Simulation summary

Calculations on ZrO₂ in the polar orthorhombic Pca2_1 structure with La replacing 6.25% and Sc replacing 6.25% of the cations, charge-balanced by vacancies on 3.12% of the O sites (stress-free, one Zr₂₈La₂Sc₂O₆₂ SQS, monodomain, 1 = long axis, 3 = polarization direction with fluorite as the nonpolar reference) with r²SCAN (remark: not checked against measurements; a more distorted form of the stress-free polar phase is lower) yield a piezo coefficient d33 of -1.8 pm/V, a piezo coefficient d31 of -2.0 pm/V, a piezo coefficient d32 of -3.4 pm/V, a piezo coefficient d15 of -2.4 pm/V, a piezo coefficient d24 of 8.5 pm/V and a d33,f (clamped film, along c) of -3.59 pm/V.

Calculations on cubic BN (F-43m) with Be on 3.12% of the B sites (2.7×10²¹ cm⁻³) (periodic array of neutral dopants, at the undoped r2SCAN lattice, no spin-orbit coupling) with LAK on r2SCAN geometries (remark: the same calculation in HSE06 missed its lab check) yield a plasma effective mass of holes (undoped host, rigid bands, same carrier density) of 0.718 m_e and an unscreened Drude plasma frequency of the pure host with equivalent rigid-band hole doping of 2.26 eV.

With RPBE ΔSCF on r2SCAN+rVV10 geometries, we obtain for a surface W atom (bonded to 2 O and 10 W, and to F of the adsorbate; 1.2 Å below the adsorbate-free surface's top heavy atom) beside reacted MoF6 (split into F5Mo (on O and W) and F (on W)) on p(2×1)-O/W(110) (0.5 ML, threefold hollow) (surface coverage 0.88 nm⁻²) (remark: its lab check passed, but had no case like this; other products may be lower) a BE(W 4f7/2) relative to the Fermi edge with single-line experimental calibration of 31.80 eV and a W 4f7/2 CLS relative to the substrate component of 0.40 eV.

With rev-vdW-DF2, we obtain for the reaction Ru(C6H6)(tmm)* → Ru(cyclo[CCHCHCHCHCH])(tmm)* + H* on Ru(0001) precovered with 10.1 O per nm² (1.59 nm² cell, tmm: trimethylenemethane) (remark: this method missed its lab check on clean surfaces' barriers) an energy barrier for the surface reaction from the adsorbed initial state of 0.95 eV and a coverage-induced shift of the transition-state energy from its clean-surface value, both relative to the gas phase of 0.93 eV.

Calculations on an Ag dopant on a Mg site in magnesium monoxide (charge +2, spin 1/2, about D4h symmetry, nucleus: Mg with 6 O at 2.05 to 2.17 Å, 3.03 Å from the atom with the most spin, mean of 8 alike) with HSE (remark: the isotropic part lacks core polarization) yield an isotropic part of the ²⁵Mg hyperfine tensor of 0.74 MHz and a b(²⁵Mg) = (A∥ − a)/2 of -0.09 MHz.

Calculations on a Bi dopant on a P site in tetragonal InAlP₂ (space group P4̄m2) with HSE (remark: not converged with the cell's size; spin-orbit coupling matters here, and is left out) yield an ε(0/+) − Ev of 0.21 eV and a donor ionization energy (0/+) of 2.06 eV.

Calculations on polar orthorhombic (Pca21) Hf0.5Zr0.5O2 with Sc on 9.38% of the cation sites and P on 9.38% of the cation sites (stress-free, one quasi-random Hf13Zr13Sc3P3O64 cell, single domain, axis 1 the long one and 3 along the polarization as counted from fluorite) with GGA-PBEsol (remark: not checked against measurements) yield a second-order elastic constant C11 of 272 GPa, a second-order elastic constant C22 of 309 GPa, a second-order elastic constant C33 of 324 GPa, a second-order elastic constant C23 of 139 GPa, a second-order elastic constant C13 of 99 GPa and a second-order elastic constant C12 of 109 GPa.

With LAK on r2SCAN geometries, we obtain for an O atom (neighbours Zn at 1.94 Å (which has 3 O), Zn at 2.01 Å (4 O), Zn at 2.01 Å (5 O), Zn at 2.04 Å (4 O); 3.33 Å from the defect) at interstitial H (charge -1; as H on metal; nearest metals Zn at 1.7 Å, Zn at 1.7 Å, Zn at 2.6 Å, In at 2.6 Å and In at 3.3 Å) in amorphous InZnO_x (In/Zn = 1/5) (remark: such values missed their lab check; a learned potential made the glass; usually not the lowest form at this charge) an electric quadrupole coupling constant C_Q of the O-17 nucleus of 2.49 MHz and a quadrupolar asymmetry of 0.54.

Calculations on a Zn atom (neighbours O at 1.96, 1.98 and 1.99 Å; H at 1.67 Å; nearest metal Zn at 2.96 Å; 1.67 Å from the defect) at interstitial H (charge -1; as H on metal; nearest metals Zn at 1.7 Å, Zn at 1.8 Å, Zn at 2.9 Å, Zn at 3.0 Å and Ga at 3.1 Å) in amorphous GaZnO_x (Ga/Zn = 1/5) with HSE06 on r2SCAN geometries (remark: such values missed their lab check; a learned potential made the glass; usually not the lowest form at this charge) yield a C_Q (e²qQ/h) of ⁶⁷Zn of 15.0 MHz and a quadrupolar asymmetry of 0.16.

With LAK on r2SCAN geometries, we obtain for bulk AlAs (F-43m) in which Te substitutes for 6.25% of the As (N_Te = 1.4×10²¹ cm⁻³) (without spin-orbit coupling, periodic arrangement of neutral dopant atoms, undoped bulk r2SCAN cell dimensions) (remark: not checked against measurements) a Fermi level relative to the conduction band minimum of the undoped host at the same electron concentration with a jellium background of 0.446 eV.

Calculations on O3 adsorbed on hydroxylated α-Al2O3(0001), with 5.1 terminal OH and 5.1 bridging OH per nm² (coverage 0.73 per nm², intact) with r2SCAN+rVV10 (remark: a bond of the surface opens) yield a shortest O-Al bond length between adsorbate and surface of 1.98 angstrom and a maximum adsorption-induced O–O bond length change of 0.110 angstrom.

With r2SCAN+rVV10, we obtain for a Hf atom (in Cl3Hf; bonded to 3 Cl, and to 2 O of the surface) of reacted HfCl4 (split into Cl3Hf (on Hf and O) and Cl (on Hf)) on pristine am-HfO₂ surface (surface coverage 0.84 nm⁻²) (remark: one small patch, and a learned potential made the glass; other products may be lower) a shortest Hf–Cl bond length of 2.34 angstrom, a length of the longest hafnium–chlorine bond of 2.52 angstrom, a min. Hf-O bond length (to surface) of 1.94 angstrom, a max. Hf-O bond length (adsorbate-substrate) of 2.15 angstrom and a height above the topmost non-hydrogen atom of the adsorbate-free surface of 0.7 angstrom.